compound; space group; case; theory; remark; lowest Γ-point phonon frequency excluding acoustic modes (imaginary reported as negative) [cm-1]
trigonal Ge1 Mo2; P-31m; -; HSE06; doubtful: it relaxed to a cell whose proportions differ from the given one's by over 8%; 36.93
trigonal Hf1 Ir2 Sc2; P-3m1; -; HSE06; -; 123.5
rhombohedral Al1 As7 In3 Ti3; R3m; -; MACE-MPA-0 (machine-learned potential); -; 14.17
trigonal C1 F2 In2; P-3m1; -; LDA; -; 116.3
monoclinic Ge4 S2 Se1 Te1; Cm; at 1 GPa; r2SCAN; -; 57.61
rhombohedral Ga5 N2 Sb3; R3m; -; PET-MAD-S 1.6 (machine-learned potential); -; 31.80
tetragonal S4 Sr1 W1; I41/a; -; PBE0+SOC; -; 32.38
monoclinic Bi1 F4 In1; C2/c; -; PET-MAD-S 1.6 (machine-learned potential); -; -80.14